{"formula": "(001) wolframite-type scandium niobate surface", "sg": "P2/c, monoclinic", "case": "O termination above O and ScNb", "xc": "r2SCAN", "outer atoms move out from slab middle (O) [Å]": -0.13}
{"formula": "(100) Sc7GeS5 surface", "sg": "Cmcm, orthorhombic", "case": "Sc7GeS5 termination above Sc7GeS5", "xc": "r2SCAN", "outer atoms move out from slab middle (Ge) [Å]": 0.03, "outer atoms move out from slab middle (S) [Å]": 0.07}
{"formula": "AgSnO(AsO4)", "sg": "C2/c, monoclinic", "case": "(100) surface plane, O termination above O and AgSnOAs", "xc": "r2SCAN", "outer atoms move out from slab middle (O) [Å]": -0.11}
{"formula": "(11-2) SrInF5 surface", "sg": "C2/c, monoclinic", "case": "F termination above F and F", "xc": "r2SCAN", "outer atoms move out from slab middle (F) [Å]": -0.07}
{"formula": "(101) layered perovskite strontium orthotitanate surface", "case": "a half layer of O termination above Sr", "xc": "r2SCAN", "outer atoms move out from slab middle (O) [Å]": -0.02}
{"formula": "(103) BaCo2Ge2 surface", "sg": "I4/mmm, tetragonal", "case": "Co termination above Ge", "xc": "r2SCAN", "outer atoms move out from slab middle (Co) [Å]": -0.71}
{"formula": "UGeS", "sg": "P4/nmm", "case": "(001) surface, ending in S over U", "xc": "r2SCAN", "outer atoms move out from slab middle (S) [Å]": 0.04}
{"formula": "Sc2RuAu", "sg": "P4/mmm", "case": "(100) surface, ending in half a plane of RuAu over 2 Sc", "xc": "r2SCAN", "outer atoms move out from slab middle (Ru) [Å]": -0.42, "outer atoms move out from slab middle (Au) [Å]": -0.10}
{"formula": "(01-12) AuScO2 surface", "sg": "R-3m, rhombohedral", "case": "O termination above AuSc", "xc": "r2SCAN", "outer atoms move out from slab middle (O) [Å]": -0.11}
{"formula": "(102) ordered BeSe0.5S0.5 surface", "sg": "I-42d, tetragonal", "case": "Be2SeS termination above Be2SeS", "xc": "r2SCAN", "outer atoms move out from slab middle (Be) [Å]": -0.40, "outer atoms move out from slab middle (Se) [Å]": 0.16, "outer atoms move out from slab middle (S) [Å]": 0.04}
{"formula": "(20-1) (NH4)3Ga2(PO4)3 surface", "sg": "C2/c, monoclinic", "case": "O termination above O, O and 3 H", "xc": "r2SCAN", "outer atoms move out from slab middle (O) [Å]": -0.06}
{"formula": "rock-salt CsF", "sg": "Fm-3m", "case": "(210) surface, ending in CsF over CsF", "xc": "r2SCAN", "outer atoms move out from slab middle (Cs) [Å]": -0.04, "outer atoms move out from slab middle (F) [Å]": -0.18}
{"formula": "(001) α-yttrium disilicate surface", "case": "O termination above O, O and Si", "xc": "r2SCAN", "outer atoms move out from slab middle (O) [Å]": -0.38}
{"formula": "Ti5CuSb2", "sg": "I4/mcm", "case": "(101) surface, ending in Ti over Sb", "xc": "r2SCAN", "outer atoms move out from slab middle (Ti) [Å]": -0.33}
{"formula": "(100) Ti3V2O9 surface", "sg": "C2/c, monoclinic", "case": "O termination above Ti", "xc": "r2SCAN+U", "outer atoms move out from slab middle (O) [Å]": 0.37}
{"formula": "Sr(OH)2 (strontium hydroxide)", "sg": "Pnma, orthorhombic", "case": "(100) surface plane, H termination above H and O", "xc": "r2SCAN", "outer atoms move out from slab middle (H) [Å]": 0.00}